Q: What does HSE06-D3(BJ)//r2SCAN+rVV10 give for the reaction O-H* + HfCp(NMe2)3 → O-Hf(C5H5)(NMe2)2* + HNMe2 (HfCp(NMe2)3 = (cyclopentadienyl)tris(dimethylamido)hafnium) at a full inhibitor layer of trimethoxy(propyl)silane (bound by Si(nPr)(OMe)3 + H* → SiC5H13O2* + CH4O; 2.8 per nm²), less one molecule per cell, on amorphous SiO2 surface with an OH density of 4.1 nm⁻² (1.45 nm² cell) (remark: not checked against measurements; one patch of a glass that a learned potential made; the slab has a lower form)?
A: The energy of the separated products relative to the separated reactants is -0.63 eV.

Task: estimate the optB88-vdW//rev-vdW-DF2 result for the reaction Si(CH3)(OC(CH3)(CHC(CH3)(O)))* → SiOC(CH3)(CHC(CH3)(O))* + CH3* on Ni(111) (remark: not checked against measurements).
Answer: reaction energy relative to isolated adsorbed species, without coadsorbate interactions 0.72 eV

Task: estimate the optB88-vdW//r2SCAN+rVV10 result for the reaction HfCl4 → HfCl3* + Cl* at a full inhibitor layer of aniline (bound by aniline + OH* → C6H6N* + H2O; 3.6 per nm²) on wurtzite CoO(0001) with 5.7 bridging OH per nm² (a model of cobalt's native oxide) (1.40 nm² cell) (remark: not checked against measurements; other bonds change too; this method nearly closes the oxide's gap).
Answer: ΔE, separated reactants → adsorbed products -2.98 eV

Q: What does r2SCAN+rVV10 give for the reaction Ge-H* + Si2H6 → Ge-SiH2(SiH3)* + H2 on 2×1 reconstruction of the Si0.5Ge0.5 (100) surface terminated with one hydrogen per dimerized atom (1.22 nm² cell) (remark: not checked against measurements; one random arrangement of the alloy)?
A: The ΔE, separated reactants → adsorbed products is -0.47 eV, the energy of the separated products relative to the separated reactants is -0.45 eV and the byproduct desorption energy, E_des is 0.01 eV.

Q: What does r2SCAN+rVV10//rev-vdW-DF2 give for the reaction CH2NH2* → CH2* + NH2* on Si-terminated tetragonal WSi2(112) (remark: not checked against measurements; the surface itself rearranges)?
A: The reaction energy relative to isolated adsorbed species, without coadsorbate interactions is -1.00 eV.

Task: estimate the HSE06-D3(BJ)//r2SCAN+rVV10 result for the reaction O-H* + Ru(tmm)(CO)3 → O-Ru(CO)3(tmm·H)* (Ru(tmm)(CO)3 = tricarbonyl(trimethylenemethane)ruthenium) at a full inhibitor layer of bis(dimethylamino)dimethylsilane (bound by SiMe2(NMe2)2 + H* → SiC4H12N* + C2H7N; 3.1 per nm²), less one molecule per cell, on amorphous Ta2O5 surface with an OH density of 4.7 nm⁻² (1.27 nm² cell) (remark: not checked against measurements; one patch of a glass that a learned potential made; the slab has a lower form).
Answer: ΔE, separated reactants → adsorbed products -0.30 eV

Q: What does rev-vdW-DF2//r2SCAN+rVV10 give for the reaction N-[C3H7Cl2Si]* + Hf(NMe2)4 → N-Hf(NMe2)3* + [C3H7Cl2Si]NMe2 (Hf(NMe2)4 = tetrakis(dimethylamido)hafnium) at a full inhibitor layer of trichloro(propyl)silane (bound by Si(nPr)Cl3 + H* → SiC3H7Cl2* + HCl; 2.6 per nm²), less one molecule per cell, on amorphous Si3N4, surface groups: 4.3 NH2/nm² + 4.3 NH/nm² (1.16 nm² cell) (remark: not checked against measurements; its edge-sharing tetrahedra may be unusually reactive; one patch of a glass that a learned potential made; the separated products may be too high; the slab has a lower form)?
A: The energy of the separated products relative to the separated reactants is 0.08 eV.

Q: What does optB88-vdW//rev-vdW-DF2 give for the reaction SiH3N(CH3)2* → SiH2N(CH3)2* + H* on W(110) (remark: not checked against measurements)?
A: The reaction energy relative to isolated adsorbed species, without coadsorbate interactions is -0.24 eV.

Task: estimate the optB88-vdW//rev-vdW-DF2 result for the surface reaction CHCH2CH2C_ads → CCH2CH2C_ads + H_ads on single-crystal Ir(111) (remark: not checked against measurements).
Answer: reaction energy relative to isolated adsorbed species, without coadsorbate interactions -0.57 eV

Task: estimate the rev-vdW-DF2//r2SCAN+rVV10 result for the reaction Ru(tmm)(CO)3 → Ru(tmm)(CO)2* + CO* (Ru(tmm)(CO)3 = tricarbonyl(trimethylenemethane)ruthenium) at a full inhibitor layer of butylphosphonic acid (bound by BuPO3H2 → PC4H10O3* + ½ H2; 5.4 per nm²) on bare copper(111) (1.48 nm² cell) (remark: not checked against measurements; a product has no bond to the surface, and might desorb; a surface atom is drawn up, over an unknown barrier; the inhibitors move aside, over an unknown barrier).
Answer: ΔE, separated reactants → adsorbed products 2.28 eV

Task: estimate the r2SCAN+rVV10 result for the reaction MoO2Cl2 → MoO2Cl* + Cl* at a full inhibitor layer of methanesulfonic acid (bound by MeSO3H → CH3SO3* + ½ H2; 5.9 per nm²) on bare molybdenum(110) (1.54 nm² cell) (remark: not checked against measurements; includes a rearrangement of the surface; the inhibitors move aside, over an unknown barrier).
Answer: ΔE, separated reactants → adsorbed products 0.17 eV

Q: What does optB88-vdW//rev-vdW-DF2 give for the reaction Al(N(CH3)2)2(Cp)* → Al(N(CH3)2)(Cp)* + N(CH3)2* on Al-terminated Al3Ti(110) (remark: this method puts whole depositions too far uphill)?
A: The reaction energy relative to isolated adsorbed species, without coadsorbate interactions is -0.39 eV.

Q: What does rev-vdW-DF2 give for the splitting of surface-bound Ti(N(CH3)2)(NH3) into Ti(NH3) and N(CH3)2 adsorbates on the nitrogen/titanium-terminated (100) face of TiN (remark: this method puts whole depositions too far uphill)?
A: The reaction energy relative to isolated adsorbed species, without coadsorbate interactions is 1.33 eV.

Task: estimate the optB88-vdW//rev-vdW-DF2 result for the reaction cyclo[CH(SiH3)CHCHCHCH]* → cyclo[CH(SiH2)CHCHCHCH]* + H* on Sc/Si-terminated ScSi(010) (axes c < a < b) (remark: not checked against measurements; the program warned about an electronic state).
Answer: reaction energy relative to isolated adsorbed species, without coadsorbate interactions -0.18 eV

Q: What does HSE06-D3(BJ)//r2SCAN+rVV10 with a ωB97M-V cluster correction give for the reaction SiHCl(g) → SiHCl* (addition to dangling bonds; the Si atom bridges the two sites) at two bonded surface atoms (bare Si and bare Si) on otherwise H-saturated Si(110) (1.25 nm² cell) (remark: not checked against measurements)?
A: The E(product) − E(separated reactants) is -2.68 eV.

Task: estimate the optB88-vdW//r2SCAN+rVV10 result for the reaction [C2H5O]* + MoO2Cl2 → Cl* + [C2H5O]MoO2Cl at a full inhibitor layer of ethanol (bound by EtOH + OH* → C2H5O* + H2O; 4.5 per nm²), less one molecule per cell, on hydroxylated monoclinic ZrO2 (-111) surface with a bridging OH density of 4.5 nm⁻² (1.33 nm² cell) (remark: not checked against measurements).
Answer: energy of the separated products relative to the separated reactants -0.19 eV

Q: What does r2SCAN+rVV10//rev-vdW-DF2 give for *AlH3 → *AlH2 + *H on the Al/Ni-terminated NiAl(110) facet (remark: this method puts whole depositions too far uphill)?
A: The reaction energy relative to isolated adsorbed species, without coadsorbate interactions is -0.30 eV.

Q: What does rev-vdW-DF2 give for the surface reaction CH3N(CH)CCHN(CH2)CH2* → CH3N(C)CCHN(CH2)CH2* + H* on the Ni-terminated δ-Ni2Si(100) surface (axes b < a < c) (remark: not checked against measurements)?
A: The reaction energy relative to isolated adsorbed species, without coadsorbate interactions is 0.49 eV.

Task: estimate the r2SCAN+rVV10//rev-vdW-DF2 result for the surface reaction C5H4(C2H5)* + O* → cyclo[C(CHCH3)CHCHCHCH]* + OH* on the (0001) facet of Ru (remark: not checked against measurements).
Answer: reaction energy relative to isolated adsorbed species, without coadsorbate interactions 0.13 eV

Q: What does r2SCAN+rVV10//rev-vdW-DF2 give for I loss from adsorbed SiI2N(C(CH3)(NCH(CH3)2))(CH(CH3)2) to give SiIN(C(CH3)(NCH(CH3)2))(CH(CH3)2)* and I* on the Si termination of NiSi2(111) (remark: not checked against measurements)?
A: The reaction energy relative to isolated adsorbed species, without coadsorbate interactions is -0.65 eV.

Q: What does rev-vdW-DF2 give for the dissociation of adsorbed SiCl2N(CH3)2 into adsorbed N(CH3)2 and SiCl2 on Si-terminated hexagonal MoSi2(10-11) (remark: not checked against measurements)?
A: The reaction energy relative to isolated adsorbed species, without coadsorbate interactions is -0.16 eV.

Q: What does optB88-vdW//rev-vdW-DF2 give for the reaction Al(N(CH3)2)(Cp)* → Al(Cp)* + N(CH3)2* on Al-terminated θ-CuAl2(001) (remark: this method puts whole depositions too far uphill)?
A: The reaction energy relative to isolated adsorbed species, without coadsorbate interactions is 0.66 eV.

Q: What does rev-vdW-DF2 give for the reaction Pt(MeCp)(CH3)3* + O* → Pt(MeCp)(CH2)(CH3)2* + OH* on Pt(111) (remark: this method puts whole depositions too far uphill)?
A: The reaction energy relative to isolated adsorbed species, without coadsorbate interactions is -1.49 eV.

Task: estimate the optB88-vdW//rev-vdW-DF2 result for the surface reaction NHNH_ads → NHN_ads + H_ads on single-crystal Rh(111) (remark: not checked against measurements).
Answer: reaction energy relative to isolated adsorbed species, without coadsorbate interactions -0.17 eV

Task: estimate the optB88-vdW//rev-vdW-DF2 result for the surface reaction SiH3Cl(a) → SiH2Cl(a) + H(a) on the Si termination of CoSi2(111) in the presence of 16.1 preadsorbed Si atoms per nm² (1.12 nm² cell) (remark: not checked against measurements).
Answer: reaction energy relative to isolated adsorbed species, without coadsorbate interactions -0.85 eV

Task: estimate the optB88-vdW//rev-vdW-DF2 result for Mo(NH2)(CO)3* dissociation to Mo(CO)3* + NH2* on β-Mo2N(001) (Mo/N termination) (remark: this method puts whole depositions too far uphill).
Answer: reaction energy relative to isolated adsorbed species, without coadsorbate interactions 0.25 eV

Q: What does RPBE//rev-vdW-DF2 give for the dissociation of Ta(CH3)(NH3)Cl2* into Ta(CH3)(NH2)Cl2* and H* on N-terminated ε-TaN(10-11) (remark: this method puts whole depositions too far uphill)?
A: The reaction energy relative to isolated adsorbed species, without coadsorbate interactions is -1.26 eV.

Task: estimate the rev-vdW-DF2//r2SCAN+rVV10 result for the reaction OH* + iPrOH → OiPr* + H2O (iPrOH = isopropanol) on amorphous HfO2 surface with an OH density of 6.7 nm⁻² (1.19 nm² cell) (remark: not checked against measurements; one patch of a glass that a learned potential made).
Answer: ΔE, separated reactants → adsorbed products -0.91 eV, energy of the separated products relative to the separated reactants -0.04 eV and byproduct desorption energy, E_des 0.87 eV

Q: What does rev-vdW-DF2//r2SCAN+rVV10 give for the reaction HfCpCl3 → Hf(C5H5)Cl2* + Cl* (HfCpCl3 = trichloro(cyclopentadienyl)hafnium) on clean (001) surface of C54-TiSi2 (1.57 nm² cell) (remark: not checked against measurements; other bonds change too; the slab has a lower form)?
A: The ΔE, separated reactants → adsorbed products is -3.14 eV.

Q: What does PBE0-D3(BJ) on r2SCAN+rVV10 geometries give for the reaction Si-Si + HF → Si-F + H-Si of one molecule with one Si-Si bond in a-SiOₓ (x = 1.75, Si40O70 model) (at one 2.38 Å bond picked as typical, with the attacked Si bonded to 3 O and 1 Si, and the leaving Si to 3 O and 1 Si at angles of 109°, 110° and 117° to the bond) (remark: the same calculation in r2SCAN+rVV10 missed its lab check on reaction energies; the glass is a bond-switching model)?
A: The ΔE_rxn (vs. free molecule + empty glass, negative = favourable) is -0.91 eV.

Q: What does r2SCAN+rVV10 give for the reaction Si-C + HF → Si-F + H-C of one molecule with one Si-C bond in hydrogenated amorphous silicon carbide (SiC:H) with 42% H (modelled as Si40C44H60) (lowest found in a search over such bonds) (remark: this method missed its lab check on reaction energies; the glass is a bond-switching model)?
A: The ΔE_rxn (vs. free molecule + empty glass, negative = favourable) is -2.15 eV.

Q: What does r2SCAN on r2SCAN+rVV10 geometries give for the reaction Y-O + HF → Y-F + H-O of one molecule with one Y-O bond in Y2O3 in the amorphous state (at one 2.21 Å bond picked as typical, with the attacked Y bonded to 6 O, and the leaving O to 4 Y at angles of 94°, 106° and 132° to the bond) (remark: the same calculation in r2SCAN+rVV10 missed its lab check on reaction energies; a learned potential made the glass; other bonds change too; the search is unsure in glasses with a metal; the molecule falls apart with no barrier; the attacked bond doesn't fully break)?
A: The ΔE_rxn (vs. free molecule + empty glass, negative = favourable) is -0.99 eV.